Ag2 Ca3 Sn3 (space group Cmcm, No. 63) | r2SCAN | Im ε<sub>inter</sub> at ħω = 3 eV: 10 | Im ε<sub>inter</sub> at ħω = 5 eV: 5.3
Br1 Hg4 In1 (space group P-1, No. 2) | r2SCAN | Im ε<sub>inter</sub> at ħω = 3 eV: 14 | Im ε<sub>inter</sub> at ħω = 5 eV: 4.2